{"compound": "Zr5C2O3", "space_group": "R-3m", "system": "cell parameters taken from Zr5C2N3", "method": "DFT (LDA)", "density of states N(E) averaged over approximately EF ± 0.2 eV [states/eV per atom]": 0.403}